Simulation summary

A hydrogen–nitrogen defect pair (H_i–N_i) in m-hafnia (net spin 1 μB at charge +1 and 0 μB at charge 0, in a metastable form at charge +1) was studied in HSE06 + one-dimensional multiphonon theory (remark: one charge is never the lowest (negative U); the host also self-traps holes; such values missed their lab check badly, and real capture can be far faster), where its direct NMP hole capture cross section, 300 K, charge state 0 equals 4.2e-15 cm², its direct NMP hole capture cross section, 150 K, charge state 0 equals 6.6e-15 cm², its direct NMP hole capture cross section, 450 K, charge state 0 equals 3e-15 cm², its direct multiphonon hole capture coefficient at 300 K for the defect in charge state 0 equals 2.8e-08 cm³/s and its apparent activation energy Eσ for hole capture at charge 0, from the cross-section near 300 K equals -0.02 eV.